Computed values

| Crystal | Symmetry | System | Functional | Calculated band gap [eV] | measured |
|---|---|---|---|---|---|
| MgPbF6 | Fm-3m | - | HSE06 hybrid DFT | 5.2 | - |
| Mg2ZrO4 | Imma | - | HISS | 6.4 | - |
| chalcopyrite CdGeAs2 | - | +2.4% shear strain between [001] and [110] | B1WC | 0.4 | unstrained CdGeAs2 (I-42d): band gap 0.53 eV |
| Hf2ZrN | Immm | on the lattice of Hf2TiN | TM | 0.0 | - |